{"formula": "TiTaMo₂", "sg": "P4mm, no. 99", "xc": "PET-OMat-S (machine-learned potential)", "shear modulus (Hill average) [GPa]": 56.91, "Young's modulus (Hill average) [GPa]": 155.0, "elastic constant C11 [GPa]": 298.4, "elastic constant C12 [GPa]": 141.0, "elastic constant C13 [GPa]": 142.9, "elastic constant C33 [GPa]": 241.0}
{"formula": "HgZn₂Te₃", "sg": "I-4m2, no. 119", "xc": "PET-MAD-S 1.6 (machine-learned potential)", "shear modulus (Hill average) [GPa]": 20.18, "Young's modulus (Hill average) [GPa]": 52.63, "elastic constant C11 [GPa]": 75.09, "elastic constant C12 [GPa]": 21.42, "elastic constant C13 [GPa]": 36.50, "elastic constant C33 [GPa]": 63.08}
{"formula": "Hf3Pb", "sg": "P63/mmc", "xc": "SevenNet-0 (machine-learned potential)", "remark": "doubtful: the cell is unstable against strain in DFT", "shear modulus (Hill average) [GPa]": 17.39, "Young's modulus (Hill average) [GPa]": 49.49, "elastic constant C11 [GPa]": 136.1, "elastic constant C12 [GPa]": 90.66, "elastic constant C13 [GPa]": 90.12, "elastic constant C33 [GPa]": 145.2}
{"formula": "CaMgN₁₂", "sg": "F222, no. 22", "xc": "PBEsol", "shear modulus (Hill average) [GPa]": 18.10, "Young's modulus (Hill average) [GPa]": 49.10, "highest zone-centre vibration of the computed cell [cm⁻¹]": 2253, "Poisson's ratio (Hill average)": 0.356, "longitudinal speed of sound in a polycrystal [km/s]": 5.925, "transverse speed of sound in a polycrystal [km/s]": 2.799}
{"formula": "Ba₂RhAuN", "sg": "P4/mmm, no. 123", "xc": "PET-OMat-S (machine-learned potential)", "shear modulus (Hill average) [GPa]": 27.31, "Young's modulus (Hill average) [GPa]": 70.92, "elastic constant C11 [GPa]": 91.96, "elastic constant C12 [GPa]": 23.75, "elastic constant C13 [GPa]": 27.44, "elastic constant C33 [GPa]": 228.9}
{"formula": "Zr₄Co₃NiSi₄", "sg": "Pm, no. 6", "xc": "PET-OMat-S (machine-learned potential)", "shear modulus (Hill average) [GPa]": 87.56, "Young's modulus (Hill average) [GPa]": 221.5, "highest zone-centre vibration of the computed cell [cm⁻¹]": 394.2, "energy of mixing from ZrCoSi and ZrNiSi in the Pnma structure [meV/atom]": 6.875, "Poisson's ratio (Hill average)": 0.265, "longitudinal speed of sound in a polycrystal [km/s]": 6.428}
{"formula": "CdHg₄STe₄", "sg": "Imm2, no. 44", "xc": "Stillinger-Weber (force field)", "shear modulus (Hill average) [GPa]": 16.78, "Young's modulus (Hill average) [GPa]": 44.83, "Poisson's ratio (Hill average)": 0.336, "longitudinal speed of sound in a polycrystal [km/s]": 2.986, "transverse speed of sound in a polycrystal [km/s]": 1.484, "elastic Debye temperature [K]": 156.6}
{"formula": "MgPb₃S₄", "sg": "R-3m, no. 166", "xc": "PBEsol", "shear modulus (Hill average) [GPa]": 31.89, "Young's modulus (Hill average) [GPa]": 82.03, "elastic constant C11 [GPa]": 98.14, "elastic constant C12 [GPa]": 41.58, "elastic constant C13 [GPa]": 49.27}
{"formula": "GaGe₂Bi", "sg": "I-42d, no. 122", "xc": "PET-OMat-S (machine-learned potential)", "shear modulus (Hill average) [GPa]": 24.43, "Young's modulus (Hill average) [GPa]": 61.16, "elastic constant C11 [GPa]": 61.32, "elastic constant C12 [GPa]": 30.22, "elastic constant C13 [GPa]": 29.58, "elastic constant C33 [GPa]": 68.22}
{"formula": "AgLaO2", "sg": "R-3m", "xc": "HSE06", "shear modulus (Hill average) [GPa]": 26.49, "Young's modulus (Hill average) [GPa]": 72.89, "elastic constant C11 [GPa]": 154.0, "elastic constant C12 [GPa]": 61.69, "elastic constant C13 [GPa]": 65.33, "elastic constant C33 [GPa]": 191.7}
{"formula": "CuGePS", "sg": "R3m", "xc": "SevenNet-l3i5 (machine-learned potential)", "shear modulus (Hill average) [GPa]": 28.48, "Young's modulus (Hill average) [GPa]": 75.56, "elastic constant C11 [GPa]": 109.2, "elastic constant C12 [GPa]": 50.34, "elastic constant C13 [GPa]": 49.26, "elastic constant C33 [GPa]": 141.4}
{"formula": "elpasolite Cs₂NaUCl₆", "xc": "PBEsol", "shear modulus (Hill average) [GPa]": 9.91, "Young's modulus (Hill average) [GPa]": 25.40, "elastic constant C11 [GPa]": 40.66, "elastic constant C12 [GPa]": 8.76, "elastic constant C44 [GPa]": 7.13, "largest spin moment on one atom [μB]": 2.620}